DFT results

Ti₂AlN (P6₃/mmc), Y diffusing by the vacancy mechanism, on Al's site, paired with a vacancy of Al
functional: optB86b-vdW on r²SCAN geometries
remark: not checked against measurements; an upper bound; activation energies built on it missed their lab check
activation energy for migration within the (001) plane: 0.78 eV
maximum saddle-point energy of the dopant-moving jumps, with the lowest dopant–vacancy pair as zero: 0.09 eV

clean Ge(100)-p(2×2) with buckled dimers, band of the antisymmetric N-C stretch of CH3 bonded to N (one mode per cell) at the reacting site after the step SiMe3(NMe2) → SiMe3* + NMe2*, 1.3 nm² cell
functional: r²SCAN+rVV10
remark: the product may have lower forms
harmonic normal-mode frequency: 1180 cm⁻¹
ω_harm (D in place of H): 1171 cm⁻¹

gas-phase protolysis SiH3N(CH3)2 + (CH3)2NNH2 → SiH2(N(CH3)2)(NHN(CH3)2) + H2
functional: ωB97X-D3(BJ)
internuclear separation of the reacting Si–H bond in the first reactant: 1.49 Å
MBO of the reacting Si–H bond in reactant 1: 0.95
Hirshfeld charge q_Si in reactant 1: 0.34 e
R_H–N (reacting bond in reactant 2): 1.01 Å
MBO(H–N) for the reacting bond in the second reactant: 0.99

amorphous SiO₂ bearing F, in a rearranged configuration, one impact of a neutral 50 eV Ar atom, incident at 30° from the normal, on a line that passes 1.24 Å from O 2.6 Å below the top and 1.90 Å from Si 4.0 Å below the top, slab at 0 K, depths below the host's highest atom, negative above it
functional: r²SCAN molecular dynamics
remark: the slab is thin for this impact; one trajectory, not a mean; a learned potential made the glass
depth z of the projectile 0.8 fs into the simulation: -1.71 Å
depth z of the projectile 5 fs into the simulation: -1.15 Å
depth z of the projectile 9.2 fs into the simulation: -0.58 Å
depth z of the projectile 13.4 fs into the simulation: -0.02 Å
depth z of the projectile 17.6 fs into the simulation: 0.53 Å
depth z of the projectile 21.9 fs into the simulation: 1.09 Å